Calculations on Cu4Cd3GeBi4 (space group P-43m, #215) with PET-OMAD-S (machine-learned potential) yield an aggregate compressional wave velocity V_P of 3.052 km/s, a transverse elastic wave velocity in the polycrystal of 1.311 km/s and a Debye characteristic temperature from elastic data of 158.0 K.